At the DD-r2SCAN level, hafnium-site sodium in m-hafnia (net spin 2 μB at charge +1 and 1 μB at charge 0) (remark: the same atoms are lower as another defect; one vibration describes it poorly; such values missed their lab check) shows an effective vibrational energy ħΩ of the charge +1 state along the +1/0 configuration coordinate of 24 meV, a Huang–Rhys factor S for relaxation in charge state 0 from the geometry of charge state +1 of 61, an effective vibrational energy ħΩ of the charge 0 state along the +1/0 configuration coordinate of 23 meV and a luminescence band width at 0 K for capture of an electron by the defect with charge +1 of 0.50 eV.